DFT results

## trigonal CMn6N2 (P-31m, No. 162), P_{N}, on 1 of 6 sublattice sites
MACE-MPA-0 (machine-learned potential) results
ΔE_sub: 1.08 eV

## tetragonal W-Mo compound W2Mo5 (I4/mmm, No. 139), W_{Mo}⁰ (next to 8 W), supercell of 35 atoms, under tungsten-rich conditions
vdW-DF results
remark: doubtful: it includes the strain energy of another functional's geometry
E_f: 0.08 eV

## tetragonal Mn-Fe-Ni compound MnFeNi14 (P4/mmm, No. 123), V_{Ni}⁰ (site 1 of 5), 32-atom host supercell
PBEsol results
electronic DOS in a window of about ±0.4 eV centered on the Fermi energy: 1.285 states/eV per atom
spin polarisation near the Fermi level: -43.23 %
total spin moment per cell: 28.16 μ_B
largest local magnetic moment (spin contribution): 2.995 μ_B

## tetragonal Ir-Rh-Pt compound IrRh2Pt (P4/mmm, No. 123)
r2SCAN results
length of lattice vector a: 2.713 angstrom
cell parameter along the c axis: 7.729 angstrom

## Sr-Zn-Ga compound Sr2Zn6Ga3, (10-10) film, film thickness ~13 Å, plane indexed on the ordered lattice, Tl replacing the outermost Ga atoms
SOGGA results
electronic DOS in a window of about ±0.2 eV centered on the Fermi energy: 0.372 states/eV per atom

## monoclinic Au-In-Sn compound Au5In9Sn (Cm, No. 8), Zn_{Au} (site 1 of 5), on 1 of 15 sublattice sites
r2SCAN results
electronic DOS in a window of about ±0.4 eV centered on the Fermi energy: 0.324 states/eV per atom

## Ta2Co (I4/mcm), Bi substituting for Ta, 1 in 16
OFR2 results
electronic DOS in a window of about ±0.4 eV centered on the Fermi energy: 0.944 states/eV per atom

## monoclinic hafnium zirconium sulfide (HfZrS4) (C2/m, No. 12), sheet, 1 layer thick
HSE06+D3 results
energy of cleavage: 0.24 J m-2